harmonic transition-state theory on RPBE//rev-vdW-DF2 run on SiH3CH3* → SiH2CH3* + H* over Si-terminated Mo3Si(110) in the presence of 7.4 CH3 per nm², 1.35 nm² cell (remark: the layer rearranges into a lower form than its reference; the layer has a lower arrangement that the search missed; the layer rearranges into a higher form than its reference, and a lower one may exist) finished: log10(k_rev/s⁻¹) at 300 °C, per site at unit coverages = 6.3